a parallel bilayer of H-WTe2 on GaS in AbbA CaC stacking (sites lettered from the bottom, anions in capitals, strained to a common lattice) was studied in rev-vdW-DF2 (remark: not checked against measurements; sensitive to the choice of valence shells), where its energy relative to AbbA BcB stacking equals -14.8 meV per unit cell and its interlayer spacing between the facing atomic planes equals 3.273 Å.